| compound | symmetry | system | theory | remark | result |
|---|---|---|---|---|---|
| Ag4Pt4ScY3 | Cm | - | BEEF-vdW | doubtful: it includes the strain energy of another functional's geometry | formation energy -0.78 eV atom⁻¹ |
| InIr2Hf | I4/mmm | - | r2SCAN | - | near-Fermi-level density of states (DOS, window half-width ≈ 0.2 eV) 0.210 states/eV per atom; mean Fermi speed 9.293 10⁵ m/s |
| AuSc3O6 | P-1 | - | HSE06 | - | lattice constant a 3.268 Å; unit cell dimension b 5.267 Å; c-axis lattice parameter 6.781 Å; volumetric mass density 6.225 g/cc; mean nearest-neighbour (NN) spacing 2.020 Å; shortest nearest-neighbor distance 1.975 Å |
| (100)-oriented HgPdCs2Cl6 surface | I4/mmm | t_film = 3.7 Å | HSE03 | - | calculated minimum direct band gap 2.853 eV |
| HfZr6In | P-6m2 | neutral Zr vacancy (site 2 of 2), 24-atom cell, from the pure elements | PBEsol | - | defect formation energy 2.44 eV |
| Sn3PtBa | I4mm | Sb_{Sn} (8-fold site), sublattice concentration 1/15 | PBEsol | - | near-Fermi-level density of states (DOS, window half-width ≈ 0.4 eV) 0.338 states/eV per atom |
| RhPtPdSn | Pmmm | neutral Pd-on-Pt antisite, 32-atom cell | TASK | - | near-Fermi-level density of states (DOS, window half-width ≈ 0.4 eV) 0.743 states/eV per atom |
| GaScO3 | R-3 | - | PBEsol | - | mean clamped-ion dielectric constant 4.560; n_avg (long-wavelength limit, mean over directions) 2.135; optical birefringence (extraordinary minus ordinary) -0.177 |